Calculated properties

CaLi2Te2 (#164), spin-unpolarized by r2SCAN => calculated band gap 2.83 eV
sodium lutetium fluoride (#11) by r2SCAN => calculated band gap 7.02 eV